Calculated properties

gaseous SnO2⁺, doublet, cation of: tin dioxide; ωB97X-D3(BJ); ZPE: 0.116 eV
Si-O bond-breaking reaction in wet etching of borosilicate glass (modeled as a SiF3-OB(OH)2 cluster) by aqueous HF2⁻, 3 additional explicit water molecules, 1 M etchant, associative mechanism; PBE0-D3(BJ)/SMD//B3LYP-D4 (remark: this method missed its lab check); activation free energy at 25 °C (largest rise from the reactants or any earlier minimum): 25.0 kJ/mol; log10 of the per-bond transition state theory rate in s⁻¹ at 25 °C in 1 M etchant: 8.4
a 4-atom Pt cluster on W(110), unreacted with the surface; r2SCAN+rVV10 (remark: this method missed its lab check); energy of the heaped or upright form less the flat-lying form: 2.29 eV
Ir (Fm-3m), free-standing 1.73 nm thick (100) film, 9 atomic layers, 300 K, current along [011]; PBEsol on rescaled r2SCAN geometries (remark: not checked against measurements); Sharvin conductance per unit width: 36.0 G₀/nm; G_ballistic/A: 1.61 ×10¹⁵ S/m²; ballistic G/A as a fraction of the bulk value: 0.790; σ/σ_bulk (same constant τ): 0.661
HfI4 over a complete fcc-hollow H adlayer on Ru(0001), not dissociated, surface concentration 0.99E14 cm-2; vdW-DF2 (remark: not checked against measurements); ΔE_ads (negative means binding): -0.56 eV
gas-phase dissociative ionization e⁻ + AlEtCl → AlCl⁺ + C2H5 + 2 e⁻; r2SCAN-D4//ωB97X-D3(BJ) (remark: not checked against measurements); thermodynamic threshold energy at 0 K: 10.31 eV
amorphous HfO2 with a surface fluorine density of 6.7 nm⁻², C atom (in C2H3O2; bonded to 3 H and C) of reacted acetic acid (split into C2H3O2 (on Hf) and H (on O)), 0.84 nm⁻² coverage; r2SCAN+rVV10 (remark: one small patch, and a learned potential made the glass; the surface is metastable, as it has a lower form; other products may be lower); interatomic distance between bonded C and H atoms: 1.09 Å; bonded C–C distance: 1.49 Å; vertical position with respect to the top non-H surface atom prior to adsorption: 1.0 Å
amorphous In-Ga-Zn oxide (In:Ga:Zn = 1:1:4), In atom (bonded to 5 O; 2.77 Å from the defect) at an O vacancy (charge 0; the missing O was bonded to 1 In, 1 Ga and 1 Zn; nearest metals Ga at 1.4 Å, Zn at 1.5 Å, In at 2.8 Å, Ga at 3.3 Å and Zn at 3.5 Å); LAK on r2SCAN geometries (remark: such values missed their lab check, which had only other elements; a learned potential made the glass); ¹¹⁵In NMR quadrupolar coupling parameter C_Q: -104 MHz
a-InGaZnO4, Zn atom (bonded to 4 O at 1.99 to 2.02 Å), pristine, quenched model 7; r2SCAN with semicore states (remark: such values missed their lab check; a learned potential made the glass); ⁶⁷Zn NMR quadrupolar coupling parameter C_Q: 16.8 MHz
bare β-Ga2O3 (010) surface, surface Ga atom (bonded to 3 O, and to S of the adsorbate; level with the adsorbate-free surface's top heavy atom; one of 2 alike) beside reacted EtSH (split into C2H5S (on Ga) and H (on O)), 0.73 nm⁻² coverage; PBEsol ΔSCF on r2SCAN+rVV10 geometries (remark: its lab check passed, but had no case like this; the surface is metastable, as it has a lower form; its calibration, in a metal, may not carry over; other products may be lower); binding energy Eb of the gallium 2p3/2 level with respect to the vacuum level of the surface without adsorbates (calibrated to one measured line): 1122.79 eV
hydroxylated α-Al2O3(0001), with 15.3 bridging OH per nm², reaction O-H* + O-Mg(C5H5)* → (O)2Mg* + CpH (later ligand exchange; following O-H* + MgCp2 → O-Mg(C5H5)* + CpH; the grafted Mg is bonded to one O and two OH of the surface), 1.37 nm² cell; r2SCAN+rVV10; QTAIM (Bader) charge of the reacting O atom at the transition state: -1.61 e; QTAIM (Bader) charge of the reacting H atom at the transition state: 0.33 e; QTAIM (Bader) charge of the reacting Mg atom at the transition state: 1.74 e
*SiH2Br2 → *SiH2Br + *Br on t-MoSi2(112) (tetragonal phase, Si-terminated); harmonic transition-state theory on r2SCAN+rVV10//rev-vdW-DF2 (remark: the same calculation in rev-vdW-DF2 missed its lab check on barriers); log10 kf(200 °C) in s⁻¹: 9.1; log10 kf(300 °C) in s⁻¹: 9.6; log10 kf(400 °C) in s⁻¹: 10.0; log10 kb (s⁻¹ per site, unit coverages) at 300 °C: -2.8; log10 γ at 300 °C, γ = reaction probability per gas-surface collision: -2.8
amorphous In-Ga-Zn oxide (In:Ga:Zn = 2:2:1), Ga atom (bonded to 5 O; 3.75 Å from the defect) at interstitial H (charge -1; as a hydroxyl; nearest metals In at 2.5 Å, Zn at 2.5 Å, In at 2.9 Å, Zn at 3.0 Å and In at 3.2 Å); HSE06 on r2SCAN geometries (remark: such values missed their lab check; a learned potential made the glass; metals trap two of the electrons, and in HSE06 such forms are almost never as stable as charge +1; includes a lasting rearrangement of the glass); ⁷¹Ga C_Q: 12.7 MHz
GaN, vacancy–germanium complex (VGa–GeGa), most favourable atomic arrangement for each defect charge; DD-r2SCAN (remark: not checked against measurements); defect relaxation volume for q = 0: 1.4 Å³; slope of the defect formation energy versus biaxial strain in the (001) plane (tensile positive) for charge state 0: -55 meV/%; lowest slope of formation energy vs. tensile strain among defect orientations, uniaxial stress along [100], charge 0: -34 meV/%; dE_f/dε for uniaxial stress ∥ [100] (ε > 0 in tension, q = 0, max. over orientations): 4 meV/%
AlB2-type YB2, geometry optimized at the r²SCAN level; r²SCAN; areal ballistic conductance for transport normal to the (0001) plane: 0.532 ×10¹⁵ S/m²; areal ballistic conductance for transport normal to the (10-10) plane: 0.649 ×10¹⁵ S/m²; areal ballistic conductance for transport normal to the (11-20) plane: 0.645 ×10¹⁵ S/m²; areal ballistic conductance for transport normal to the (10-11) plane: 0.616 ×10¹⁵ S/m²
gaseous Rh(acac)2, name: bis(acetylacetonato)rhodium; ωB97M-V//ωB97X-D3(BJ); rhodium 4d content of the orbital containing the added electron in the relaxed negative ion: 81 %; rhodium 5s content of the orbital containing the added electron in the relaxed negative ion: 14 %; RMS radius of the excess-electron orbital in the relaxed anion: 1.3 Å
a shorted capacitor of tetragonal (P4mm) PbTiO3 (001) between RuO2-ended SrRuO3(001) electrodes, 21 cation planes thick, ending in PbO, cubic perovskite SrRuO3 strained to fit the film, abrupt single-domain model; r2SCAN+rVV10 (remark: not checked against measurements); lower principal value of the electrode's lattice-mismatch strain when fitted to the film (positive if stretched): -1.0 %; higher principal misfit strain in the electrode fitted to the film (+ tensile, − compressive): -1.0 %
short-circuited Zr(0001)/wurtzite Al0.75Sc0.25N(0001)/Zr(0001) capacitor, single-domain film of 8 cation layers, zigzag-chain ordering of the minority cation, hcp Zr coherently strained to the film; RPBE on r2SCAN+rVV10 geometries (remark: the same calculation in r2SCAN+rVV10 missed its lab check; an interface reacted; includes any change in the interface's bonding); ferroelectric modulation of the electron barrier height (polarisation away from minus towards the electrode): -0.84 eV
rutile TiO2 with 1 Sc for Ti and 1 Ta for Ti in 8 formula units, lowest arrangement found, stress-free, space group P1; PBEsol (remark: not checked against measurements; functionals give different space groups); frequency of the lowest optical mode at Γ in the 24-atom cell without LO-TO splitting: 47 cm^-1; highest Γ-point optical phonon frequency (24-atom cell, without LO-TO splitting): 830 cm^-1
amorphous In-Zn oxide (In:Zn = 1:1), O atom (neighbours In at 2.12 Å (which has 6 O), In at 2.13 Å (6 O), In at 2.15 Å (6 O), In at 2.57 Å (5 O)), defect-free, quenched sample 2; r2SCAN ΔSCF (remark: not checked against measurements; a learned potential made the glass); oxygen 1s core-level binding energy minus its mean value in the film without defects: -0.39 eV
densified glassy SiO2, one N2 molecule, transition state with closest guest–host pair N···O at 2.38 Å, in one cell's bottleneck, bounded by a ring of 7 Si plus 7 O and centred 1.85 Å from the nearest atom of the glass without the guest; r2SCAN+rVV10 (remark: the glass is a bond-switching model); highest harmonic eigenfrequency of the guest with the glass immobilised: 2480 cm^-1; 2nd highest harmonic eigenfrequency of the guest with the glass immobilised: 350 cm^-1; rigid-host harmonic frequency ω of guest mode 3 (in descending order of frequency): 320 cm^-1; harmonic wavenumber ν̃ of the 4th highest guest mode in a rigid glass matrix: 260 cm^-1; harmonic wavenumber ν̃ of the 5th highest guest mode in a rigid glass matrix: 240 cm^-1
gaseous Al(CH3CH(CH3)O)(CH2)(CH3); ωB97M-V//ωB97X-D3(BJ); multiplicity of the most stable spin state: 2
gas-phase reaction WCl2(NH2)4 → WCl2(NH2)3 + NH2; ωB97M-V//PBE0-D3(BJ) (remark: not checked against measurements); bond dissociation energy at 298 K (as an enthalpy): 177.8 kJ/mol; ΔG (298 K, 1 bar): 129 kJ/mol; ΔG (500 K, 1 bar): 96 kJ/mol; ΔG (700 K, 1 bar): 64 kJ/mol
single P adatom on the Ni(111) surface; RPBE; d(ad–Ni), shortest, most stable site: 2.15 Å; adatom height at the lowest-energy site, relative to the outermost atom of the clean surface: 1.62 Å; q_Bader at the most stable adsorption site: -0.12 e; abs(ms) of the adatom from Hirshfeld partitioning, lowest-energy adsorption site: 0.01 μB; E(hcp) − E(fcc): 0.013 eV